DFT results

Compound & System & Method & Remark & Result \\
\hline
α-cristobalite SiO2(101) with 4.9 single silanols per nm² & band of the Si-O stretch of OH bonded to Mo and Si (mixed with the motion of the slab's own bonds; one mode per cell) at the reacting site after the step Mo(CO)6 → Mo(CO)5* + CO, 1.6 nm² cell & r²SCAN+rVV10 & such values missed their lab check in r2SCAN+rVV10; the product may have lower forms & ν̃_harm 887 cm⁻¹; harmonic wavenumber after deuteration (H → D) 895 cm⁻¹ \\
diamond cubic elemental silicon & $\mathrm{Sb_{Si}}$–$\mathrm{N_{i}}$ center, charge 0, Cs symmetry, local vibrational mode: the 3rd highest of 3, mostly of atoms other than the defect's N & DFT (r2SCAN) & - & ν$_{harm}$ 574 cm⁻¹; harmonic vibrational frequency (64-site supercell, single k-point) 577 cm⁻¹; harmonic vibrational frequency with the defect's ¹⁴N replaced by ¹⁵N 572 cm⁻¹; ω$_{harm}$ (²⁸Si → ³⁰Si at one Si 1.79 Å from defect N) 565 cm⁻¹ \\